Computed values

Formula & Symmetry & System & Functional & Result \\
\hline
Mn₃Nb(PO₄)₄ (101) surface & P1 & top layer O, then O and O, from the bulk band edges & DFT-HSE06 & ionization potential (IP) 7.8 eV \\
CrV₂Te₆ & C2/m & - & r2SCAN+rVV10 & Cr local moment 2.97 Bohr magnetons; V local moment 1.60 Bohr magnetons \\
Sc₂Fe₃Al (0001) surface & P6₃/mmc & top layer a half-occupied layer of Al, then Sc & DFT-r2SCAN & surface energy σ 2.0 J/m^2 \\
In₂BiSb (101) surface & I4̄2d & top layer In, then Bi & r2SCAN+rVV10 & work function 4.5 eV \\